First-principles data

* ErO(OH) (space group P21/m): HSE06 (remark: 4f levels left out) calculated band gap 5.8 eV
* Sc4PtZn3 (space group Pmmm): r2SCAN, harmonic highest optical phonon frequency at the Gamma point calculated with r2SCAN without LO/TO splitting 253 cm⁻¹, r²SCAN minimum phonon frequency (negative if imaginary, otherwise set to 0) -18 cm⁻¹, r2SCAN-calculated lowest optical vibrational frequency at Γ (minus sign for imaginary modes) 31 cm⁻¹, phonon cutoff frequency from r2SCAN 272 cm⁻¹, lowest r2SCAN vibrational frequency among modes that double the unit cell (negative for an imaginary mode) -18 cm⁻¹
* Ba<sub>3</sub>Lu<sub>4</sub>O<sub>9</sub> (barium lutetium oxide) (space group R3, No. 146): r2SCAN (remark: without LO-TO splitting) highest optical phonon frequency at Γ 685 cm⁻¹
* Ca3Nb6O11 (space group P-3m1): HSE06 calculated smallest direct gap 1.80 eV
* TaVB<sub>4</sub> (tantalum vanadium boride) (space group P6/mmm, No. 191): r2SCAN formation enthalpy -0.7 eV/atom
* Ti<sub>5</sub>VC<sub>5</sub> (titanium vanadium carbide) (space group C2/m, No. 12): anisotropic Eliashberg theory in r2SCAN anisotropic Eliashberg T<sub>c</sub> (r2SCAN) 0.6 K
* YZrO<sub>3</sub> (yttrium zirconium oxide) (space group C2, No. 5): r2SCAN bulk modulus B 168 GPa
* Th3Cd2C (space group Cmmm): the Boltzmann equation for a metal (on r2SCAN's electron-phonon coupling, with PBEsol's spin-orbit correction) electron λ<sub>mfp</sub> (300 K, r2SCAN, any SOC correction applied) 3.7 nm, phonon contribution to the electrical resistivity at room temperature at the r2SCAN level, with any spin-orbit coupling (SOC) correction included 62.70 micro-ohm cm, electrical resistivity of a square nanowire 8 nm wide at room temperature (r2SCAN, with any SOC correction) 57.5 micro-ohm cm, electron momentum relaxation time at room temperature (Drude model) 7.56 fs, resistivity along the most resistive direction divided by that along the least resistive (r²SCAN, any spin-orbit correction included) 1.89, phonon-limited resistivity at room temperature along the most conductive direction (r2SCAN, with any spin-orbit correction) 46.85 micro-ohm cm
* SrPo (space group Fm-3m): perturbation theory (r2SCAN) ε<sub>inf</sub> specified in the AMSET settings 6.1
* Ge3 Si3 V10 (space group Fmm2, No. 42): r2SCAN bulk modulus B 155 GPa
* Ge1 Sc3 Se2 (space group Immm, No. 71): r2SCAN calculated density 4.90 g/cm³, decomposition energy (negative if stable) -20 meV per atom, cohesive energy per atom 5.10 eV/atom, density of states at the Fermi level 0.31 per eV per atom
* Fe<sub>13</sub>Pt<sub>3</sub> intermetallic (space group Pm-3m, No. 221): r2SCAN calculated density 10.74 g/cm³, decomposition energy (negative if stable) 9 meV per atom, cohesive energy per atom 5.02 eV/atom, density of states at the Fermi level 0.45 per eV per atom
* Cu<sub>6</sub>Zn<sub>2</sub>Ge (copper zinc germanide) (space group P-1, No. 2), (1-11) face: PBEsol surface energy σ 1.2 J/m²
* ScPt<sub>2</sub>In<sub>2</sub> intermetallic (space group P-3m1, No. 164): r2SCAN+rVV10 bulk modulus B 132 GPa
* Ba<sub>3</sub>Mo<sub>2</sub>O<sub>7</sub> (barium molybdenum oxide) (space group I4/mmm, No. 139): r2SCAN bulk modulus B 133 GPa
* MnFe<sub>2</sub>Co<sub>4</sub>Ge (manganese iron cobalt germanide) (space group I4/mmm, No. 139), (114) face: r2SCAN electron work function 4.7 eV